With DFT-PBEsol, we obtain for CoNi2Ru (Imm2, No. 44) ([001] axis strained uniaxially by +0.75%) a lattice parameter along the a axis of 2.509 angstrom, a lattice parameter b of 8.160 angstrom, a lattice parameter c of 4.413 angstrom, a density of 10.20 g/cm3, an average nearest-neighbor distance of 2.496 angstrom and a shortest Co nearest-neighbour distance of 2.494 angstrom.